Calculated properties

Crystal	Case	Method	Lowest Wiberg bond order from Mo to the ligand's O	Highest Wiberg bond order from Mo to the ligand's O	Mo–oxo Wiberg bond index	Smallest WBI between Mo and a coordinated water molecule	Largest Mo–O(water) Wiberg bond index
[MoO(O2)2(H2O)2](aq)	distorted pentagonal bipyramidal, singlet, ligand bound by 4 O; ligand, in any protonation state: peroxide	ωB97M-V/SMD//B3LYP-D4 with no outer waters	0.71	0.75	1.89	0.17	0.29